1. gas-phase reaction Hf(OMe)4(C2H4) → Hf(OMe)4 + C2H4: r2SCAN-D4//PBE0-D3(BJ) (remark: not checked against measurements; a ligand is only loosely held) bond dissociation enthalpy, ΔH_298 10.8 kJ mol⁻¹
2. RuAl (ruthenium aluminide) (Pm-3m, no. 221), suspended (111)-oriented film, 1.81 nm in thickness,, 21 atomic layers, both faces Al-terminated: RPBE on rescaled r2SCAN geometries (remark: this method missed its lab check on elements' work functions) work function Φ 4.37 eV
3. RuCp2 adsorbed on hydroxylated monoclinic HfO2(-111), with 2.3 terminal OH and 2.3 bridging OH per nm², coverage 0.76 per nm², intact: RPA@PBEsol//r2SCAN+rVV10 (remark: not checked against measurements) adsorbate binding energy Eb (more negative = stronger binding) -0.62 eV
4. amorphous ternary oxide containing indium and gallium in a mole ratio of 1 to 1, In atom (with a share of the trapped electrons; neighbours O at 2.16, 2.18, 2.23 and 2.32 Å; nearest metal In at 2.94 Å; 2.05 Å from the defect) at an O vacancy (charge 0; the missing O was bonded to 4 In; nearest metals In at 1.7 Å, In at 2.1 Å, In at 2.5 Å, In at 2.6 Å and Ga at 3.8 Å): r²SCAN (remark: such values missed their lab check, which had only other elements; a learned potential made the glass; includes a lasting rearrangement of the glass) C_Q (e²qQ/h) of ¹¹⁵In 328 MHz, asymmetry parameter η of the electric field gradient tensor 0.22
5. α-quartz SiO2 (P3221), Cd on Si's site, net spin 1 μB at charge +1 and 0 μB at charge 0: DD-r2SCAN (remark: it has rearranged away from the named sites; the same atoms are lower as another defect) ΔQ (+1/0) 4.41 amu^½ Å, maximum atomic displacement between charge states +1 and 0 0.36 Å
6. amorphous Al2O3 with 7.2 OH per nm², reaction OH* + nPrCOOH → C4H7O2* + H2O (nPrCOOH = butanoic acid), 1.11 nm² cell: ωB97M-V//r2SCAN+rVV10 (remark: not checked against measurements; one patch of a glass that a learned potential made; the slab has a lower form) energy of the adsorbed products relative to the separated reactants -1.07 eV, overall energy change from isolated reactants to isolated products (with annealing of the surface) -1.03 eV
7. Al3Sc thermal ALD on Al/Sc-terminated Al3Sc(111) using ScI3 followed by Al(CH3CH(CH2)CH3)3, doses: 10 Pa for 2 s then 100 Pa for 10 s, with 5 s purges: a mean-field microkinetic model on RPBE//rev-vdW-DF2 (worse than guessing on published processes) (remark: this model missed its lab check; no growth of Al3Sc; that may be false, as this functional puts deposition too far uphill) net Al deposition per ALD cycle at 100 °C 0.00 atoms/nm², net Sc deposition per ALD cycle at 100 °C 0.00 atoms/nm², net Al deposition per ALD cycle at 200 °C 0.00 atoms/nm², net Sc deposition per ALD cycle at 200 °C 0.00 atoms/nm², net Al deposition per ALD cycle at 400 °C 0.00 atoms/nm², net Sc deposition per ALD cycle at 400 °C 0.00 atoms/nm²
8. an O vacancy holding one H in amorphous InGaZnO4, charge -1, with H bonded to Zn at 1.78 Å, Zn at 1.80 Å, Zn at 2.01 Å, and 2.47 Å from the nearest O: r²SCAN (remark: a learned potential made the glass; this method's wavenumbers just missed their lab check) maximum harmonic vibrational wavenumber of H 1295 1/cm, QTAIM charge of H -0.50 e
9. bare NiAl(110), C atom (bonded to 3 H and C) of intact adsorbed HNEtMe, coverage 1.08 per nm²: r2SCAN ΔSCF on r2SCAN+rVV10 geometries (remark: not checked against measurements) initial-state part of the C 1s shift (relative to C bonded to 3 H and C in gaseous HNEtMe, after adding the adsorbate-free surface's work function) 1.62 eV
10. the reaction MoOCl4* → MoOCl3* + Cl* on Mo(110) precovered with 23.2 B per nm², 1.12 nm² cell: r2SCAN+rVV10//rev-vdW-DF2 (remark: this method puts whole depositions too far uphill; an adsorbed state may be short-lived) ΔE_rxn (species adsorbed separately) -1.95 eV
11. β-silicon nitride, complex of a substitutional Ti impurity at the Si site and a vacancy on the N sublattice, charge 0, spin 1/2, on the N site with 3 Si at a mean 1.73 Å, about Cs symmetry, nucleus: N with 2 Si at 1.71 Å and 1 Ti at 2.00 Å, 2.0 Å from the atom with the most spin: HSE06 nitrogen-14 hyperfine interaction tensor eigenvalue closest to zero -3.37 MHz, intermediate-magnitude principal value of the ¹⁴N hyperfine tensor -3.75 MHz, ¹⁴N hyperfine A-tensor eigenvalue with the largest absolute value 4.39 MHz, core contribution to A_iso(¹⁴N) -2.27 MHz
12. InP (F-43m) with Cd replacing 3.12% of the In atoms (6.1×10²⁰ cm⁻³), periodic array of neutral dopants, at the undoped r2SCAN+rVV10 lattice, no spin-orbit coupling: LAK on r2SCAN geometries (remark: the same calculation in HSE06 missed its lab check) Moss–Burstein shift from rigid-band doping of the pure host to the same hole concentration 0.315 eV, optical effective mass m*_opt (undoped host, rigid bands, same hole concentration) 0.551 m0, ħω_p (unscreened, undoped host in the RBA, equal hole density) 1.24 eV
13. CH3CH2CHCH2(ads) on Ru(10-11): rev-vdW-DF2 (remark: this method missed its lab check) adsorption energy ΔE_ads (exothermic negative) -1.74 eV, ΔE_form (ref. CH4(g) and H2(g)) 1.73 eV
14. amorphous ternary oxide containing indium and zinc in a mole ratio of 1 to 5, Zn atom (bonded to 4 O; 3.63 Å from the defect) at an O vacancy holding one H (charge +1; as H on metal; the missing O was bonded to 1 In and 4 Zn; nearest metals Zn at 1.8 Å, Zn at 2.2 Å, In at 2.2 Å, Zn at 2.6 Å and Zn at 2.7 Å): HSE06 on r2SCAN geometries (remark: such values missed their lab check; a learned potential made the glass) C_Q (e²qQ/h) of ⁶⁷Zn -20.3 MHz
15. aqueous cleavage of the Si-Si bond of SiH3-SiH3 (a cluster model of silicon) by F⁻, 3 further explicit waters, etchant at 1 mol/L, associative path: ωB97M-V/SMD//B3LYP-D4 (remark: this method missed its lab check; no saddle was found, so a constrained structure stands in for it) Gibbs free energy of TS3 (Si-O bond formation) relative to the separated reactants at 25 °C 85.1 kJ mol⁻¹
16. the reaction Al(N(CH3)2)Br* → Al(N(CH3)2)* + Br* on Al-terminated Al3Ti(110): harmonic transition-state theory on optB88-vdW//rev-vdW-DF2 (remark: the same calculation in rev-vdW-DF2 missed its lab check on barriers) log10 of the rate constant of the forward reaction in s⁻¹ at 200 °C 4.1, log10 of the rate constant of the forward reaction in s⁻¹ at 300 °C 5.8, log10 of the rate constant of the forward reaction in s⁻¹ at 400 °C 7.0, common logarithm of the rate constant of the back reaction in s⁻¹ per site, at 300 °C and unit coverages 13.1
17. (2×1)-reconstructed Si(100) carrying one Cl on every dimer atom, etch step (*Ge)SiCl3 + Cl(g) → *Ge• + SiCl4(g) (Cl• breaking the last Si-Ge back bond, from the Si side; once the site has reacted with 2 Cl2; Ge in place of three of the site's Si neighbours), 1.18 nm² cell: RPBE//r2SCAN+rVV10 (remark: not checked against measurements; includes the strain of a crowded layer; other bonds change too) E_des of the gaseous product -0.19 eV
18. ZrO2:Ba (3.12 cat%) in the monoclinic P21/c phase with compensating V_O on 1.56% of sites, clamped to the polar phase's (001) plane at 0% biaxial strain, in its own lowest orientation, one quasi-random Zr31BaO63 cell: r²SCAN (remark: not checked against measurements) short lattice constant of the pseudocubic cell 5.074 Å, intermediate-length cell edge in the pseudocubic setting 5.308 Å, longest edge of the pseudocubic cell 5.318 Å
19. V2CAs (P63/mmc), r2SCAN structure: r2SCAN+SOC Fermi velocity averaged over the Fermi surface 3.89 ×10⁵ m/s
20. wurtzite gallium nitride, substitutional B impurity at the Ga site, neutral, 1e20 defects/cm³: r2SCAN + T-matrix and Boltzmann transport (remark: this method missed its lab check) mode-averaged phonon-defect scattering rate at ν = 1 THz 0.049 ns⁻¹, mode-averaged phonon-defect scattering rate at ν = 1.5 THz 0.24 ns⁻¹, mode-averaged phonon-defect scattering rate at ν = 2 THz 0.75 ns⁻¹, mode-averaged phonon-defect scattering rate at ν = 3 THz 3.6 ns⁻¹, mode-averaged phonon-defect scattering rate at ν = 4 THz 13 ns⁻¹, mode-averaged phonon-defect scattering rate at ν = 6 THz 54 ns⁻¹
21. the reaction SiCl2N(C(CH3)(NCH3))(CH3)* → SiClN(C(CH3)(NCH3))(CH3)* + Cl* on Sc/Si-terminated ScSi(010) (axes c < a < b): r2SCAN+rVV10//rev-vdW-DF2 (remark: not checked against measurements; the program warned about an electronic state) ΔE_rxn (species adsorbed separately) -1.15 eV
22. the gas-phase dissociative electron attachment e⁻ + SiF2(OSiMe3) → SiF(OSiMe3)⁻ + F: ωB97M-V//ωB97X-D3(BJ) (remark: not checked against measurements) 0 K thermochemical threshold energy 4.37 eV
23. gaseous Mg(NH2)(NEtMe), name: amido(ethylmethylamido)magnesium: ωB97M-V//ωB97X-D3(BJ) (remark: not checked against measurements) VIE 7.39 eV, adiabatic ionisation potential (AIP) 7.13 eV, adiabatic electron affinity (AEA) 0.11 eV, anion vertical electron detachment energy (VEDE) 0.71 eV
24. gas-phase reaction [ScEt3]2 → 2 ScEt3: r2SCAN-D4//PBE0-D3(BJ) (remark: not checked against measurements) dissociation enthalpy ΔH at 298 K 181.5 kJ mol⁻¹
25. amorphous mixed oxide of indium, gallium and zinc in the atomic proportions 1:1:4, Ga atom (with a share of the trapped electrons; neighbours O at 1.88, 1.90 and 1.92 Å; nearest metal In at 2.58 Å; 1.55 Å from the defect) at an O vacancy holding one H (charge -1; as H on metal; the missing O was bonded to 1 In and 3 Zn; nearest metals Ga at 1.5 Å, In at 1.8 Å, Zn at 2.5 Å, Zn at 2.6 Å and Zn at 3.3 Å): LAK on r2SCAN geometries (remark: such values missed their lab check; a learned potential made the glass; metals trap two of the electrons, and in HSE06 such forms are almost never as stable as charge +1) ⁷¹Ga quadrupolar coupling constant C_Q -23.8 MHz, asymmetry parameter η of the electric field gradient tensor 0.66
26. Al8Mo3 (C2/m, no. 12), vacancy-mediated Mo self-diffusion jump, 3.63 Å jump with fractional vector 0, -1, 0, from the 4i Mo site to an equivalent one, cell with β = 101°: r²SCAN (remark: not checked against measurements) forward hop barrier 6.42 eV
27. amorphous In-Ga-Zn oxide (In:Ga:Zn = 3:1:1), O atom (bonded to 2 In and 2 Zn; 2.82 Å from the defect) at an O vacancy (charge +2; the missing O was bonded to 1 In and 2 Ga; nearest metals Ga at 2.0 Å, In at 2.1 Å, Ga at 2.3 Å, Zn at 2.7 Å and In at 3.4 Å): HSE06 on r2SCAN geometries (remark: such values missed their lab check; a learned potential made the glass; the sign means little, as η is near 1) ¹⁷O NMR quadrupolar coupling parameter C_Q 3.25 MHz
28. decomposition Al(CH3)ClI* → Al(CH3)Cl* + I* over Al-terminated γ-TiAl(110): harmonic transition-state theory on optB88-vdW//rev-vdW-DF2 (remark: the same calculation in rev-vdW-DF2 missed its lab check on barriers) log10 of the rate constant of the forward reaction in s⁻¹ at 200 °C 12.0, log10 of the rate constant of the forward reaction in s⁻¹ at 300 °C 12.1, log10 of the rate constant of the forward reaction in s⁻¹ at 400 °C 12.1, common logarithm of the rate constant of the back reaction in s⁻¹ per site, at 300 °C and unit coverages 12.0, log10 of the reactive sticking coefficient at 300 °C 0.0
29. an isolated pair of neutral Co atoms, lowest electronic state found, relative to the separate atoms: scalar-relativistic PBE0 (remark: not checked against measurements) interatomic potential energy U(r) at r = 1.2 Å 22.32 eV, interatomic potential energy U(r) at r = 1.3 Å 13.07 eV, interatomic potential energy U(r) at r = 1.4 Å 7.851 eV, interatomic potential energy U(r) at r = 1.5 Å 4.271 eV, interatomic potential energy U(r) at r = 1.6 Å 2.210 eV, interatomic potential energy U(r) at r = 1.8 Å 0.168 eV
30. aqueous [Ni(C10H8N2)(H2O)4]²⁺, octahedral, triplet, ligand bound by 2 ring N; ligand, in any protonation state: 2,2′-bipyridine: ωB97M-V/SMD//B3LYP-D4 with no outer waters HOMO energy level (E_HOMO) -9.295 eV, E_LUMO (possibly a diffuse state) -0.334 eV, solvation energy from a continuum solvent model -740.5 kJ mol⁻¹, electric dipole moment with respect to the center of mass 6.60 D
31. single N-for-O substitution in an amorphous oxide with cation composition In:Ga:Zn = 2:1:2, at an O site originally bonded to Ga at 1.82 Å, Ga at 1.85 Å, Zn at 1.98 Å: HISS (remark: a learned potential made the glass; not checked against measurements, and a related check on crystals missed; one site in one model) reaction energy ΔE for V_O (charge 0) + ½N2 → filled site (charge -1) with EF at the conduction band minimum (negative if favourable) -0.55 eV, reaction energy ΔE for V_O (charge +2) + ½N2 → filled site (charge -1) with EF at the conduction band minimum (negative if favourable) -0.39 eV
32. adsorbed ZnCl2 on fluorinated bixbyite-phase In2O3(111) with an F density of 10.1 nm⁻², coverage 0.56 per nm², intact: r2SCAN+rVV10 (remark: one of several forms of this termination) surface deformation energy 0.88 eV, adsorbate deformation energy 0.81 eV, interaction energy between the deformed adsorbate and the deformed surface -3.82 eV, Ec^nl contribution to E_ads -0.38 eV, ZPE change on adsorption 0.03 eV, top harmonic vibrational wavenumber of the adsorbate 393 1/cm